First-principles data

Formula; Symmetry; System; Functional; Remark; Highest spin magnetic moment among all atomic sites [μ_B]
Co2AgCu; I4/mmm; (100) surface, 3.6 Å film; HISS; doubtful: the cells may be in different spin or electronic states, so their differences needn't come from the stated change; 2.010